Simulation summary

hydroxylated monoclinic HfO2(001), with 7.6 bridging OH per nm², surface Hf atom (bonded to 6 O, and to C of the adsorbate; 1.2 Å below the adsorbate-free surface's top heavy atom) beside intact adsorbed HfCp(NMe2)3, coverage 0.95 per nm² by r2SCAN ΔSCF on r2SCAN+rVV10 geometries (remark: its lab check passed, but had no case like this; partly dissociated, with a bond stretched by over 18%; at best metastable, as a reacted form is lower; less sure for a transition metal in a compound) -> ΔBE(Hf 4f7/2) vs. the substrate peak -0.31 eV, Hf 4f7/2 BE shift from the substrate line (initial-state part only) -0.30 eV, final-state relaxation term in BE(Hf 4f7/2) − BE(substrate Hf 4f7/2) -0.01 eV